Simulation summary

We ran HSE06 on Cu3Te2 (space group P-3m1, #164) (fixed Ag3Te2 cell) and found that its DOS within ~0.2 eV of E_F is 0.423 states/eV per atom.
We ran WC+SOC on TiCuPt (space group P6_3/mmc, #194) and found that its DOS within ~0.2 eV of E_F is 0.753 states/eV per atom.
When SnGe2 (space group Pnnm, #58) is calculated with r2SCAN+rVV10, the DOS within ~0.2 eV of E_F is 0.392 states/eV per atom.
We ran PBEsol on SrCuZn2In (space group Imm2, #44) and found that its DOS within ~0.2 eV of E_F is 0.538 states/eV per atom, its G_Hill is 21.55 GPa, its E_VRH is 57.70 GPa, its Drude plasma energy ħω_p averaged over directions is 6.180 eV, its direction-averaged ρλ is 10.30 10⁻¹⁶ Ω m² and its Poisson's ratio (Voigt–Reuss–Hill average) is 0.339.
When Nb6VPt (space group Pm-3) is calculated with LDA, the DOS within ~0.2 eV of E_F is 1.362 states/eV per atom.
We ran r²SCAN on Y3Zn2Ga (space group P-3m1) and found that its DOS within ~0.2 eV of E_F is 0.731 states/eV per atom, its Drude plasma energy ħω_p averaged over directions is 3.622 eV, its Drude ħω_p (ab-plane component) is 3.715 eV, its free-carrier plasma energy in the c direction is 3.427 eV, its direction-averaged ρλ is 15.78 10⁻¹⁶ Ω m² and its bulk resistivity × MFP, basal plane is 15.27 10⁻¹⁶ Ω m².
When YPt2Sn (space group Fm-3m, #225) is calculated with r2SCAN+SOC, the DOS within ~0.2 eV of E_F is 0.479 states/eV per atom and the average Fermi velocity is 7.087 10⁵ m/s.
When CuSiP2 (space group I-42d) is calculated with r2SCAN+SOC, the DOS within ~0.2 eV of E_F is 0.542 states/eV per atom.
When ordered SnCdSe1.5Te0.5 (space group Pm, #6) is calculated with LDA, the DOS within ~0.2 eV of E_F is 0.110 states/eV per atom.
We ran LDA on AgBrCl (space group P21/m) (+2% uniaxial strain along [010]) and found that its DOS within ~0.2 eV of E_F is 0.704 states/eV per atom.
We ran r2SCAN-L on RuNi2Ag (space group R-3m, #166) (fixed CoNi2Ag cell) and found that its DOS within ~0.2 eV of E_F is 1.061 states/eV per atom.
We ran WC on SrAgSi3 (space group I4mm, #107) (fixed SrAgGe3 cell) and found that its DOS within ~0.2 eV of E_F is 0.277 states/eV per atom.
We ran r²SCAN on TiZn3 (space group P6_3/mmc, #194) and found that its DOS within ~0.2 eV of E_F is 0.454 states/eV per atom.
We ran HSE06 on V3NbN4 (space group Pmm2, #25) and found that its DOS within ~0.2 eV of E_F is 0.052 states/eV per atom.
We ran PBEsol on Zr3HfCN3 (space group P4mm, #99) and found that its DOS within ~0.2 eV of E_F is 0.306 states/eV per atom, its G_Hill is 172.9 GPa, its E_VRH is 425.7 GPa, its elastic stiffness constant C11 is 480.6 GPa, its elastic stiffness constant C12 is 208.3 GPa and its elastic stiffness constant C13 is 105.6 GPa.
When VGe2 (space group I4/mmm, #139) (strained +1.8% in shear between [001] and [110]) is calculated with PBEsol, the DOS within ~0.2 eV of E_F is 0.426 states/eV per atom, the average Fermi velocity is 4.839 10⁵ m/s, the ΔE vs. the undeformed cell is 2.251 meV/atom and the shearing stress is 2.786 GPa.
When Ba2Au3Ga (space group Pmm2, #25) is calculated with BEEF-vdW, the DOS within ~0.2 eV of E_F is 0.587 states/eV per atom.
We ran HSE06 on cubic Laves phase TaCr2 (-2% uniaxial strain parallel to [111]) and found that its DOS within ~0.2 eV of E_F is 0.528 states/eV per atom, its ΔE vs. the undeformed cell is 4.490 meV/atom and its uniaxial stress (tension positive) is -5.414 GPa.
We ran HSE06 on BaLaPd2As2 (space group P-3m1, #164) and found that its DOS within ~0.2 eV of E_F is 0.215 states/eV per atom.
We ran PBEsol on Mg3Hf4Zr2 (space group P-1, #2) (pressurized to 2 GPa) and found that its DOS within ~0.2 eV of E_F is 0.599 states/eV per atom.
We ran TM on Sr2AuIn3 (space group Cm, #8) and found that its DOS within ~0.2 eV of E_F is 0.488 states/eV per atom.
We ran r2SCAN+rVV10 on SrIrGe2 (space group R-3m) (on the lattice of SrNiGe2) and found that its DOS within ~0.2 eV of E_F is 0.443 states/eV per atom and its average Fermi velocity is 5.114 10⁵ m/s.
When MoAs2 (space group C2/m, #12) (C2/m starting geometry) is calculated with PBEsol, the DOS within ~0.2 eV of E_F is 0.349 states/eV per atom, the G_Hill is 95.47 GPa, the E_VRH is 237.9 GPa, the Poisson's ratio (Voigt–Reuss–Hill average) is 0.246, the longitudinal wave velocity of the polycrystalline aggregate is 5.882 km/s and the polycrystalline transverse sound velocity is 3.413 km/s.
When WRu3N4 (space group P3m1, #156) (fixed WMo3N4 cell) is calculated with AM05, the DOS within ~0.2 eV of E_F is 0.649 states/eV per atom.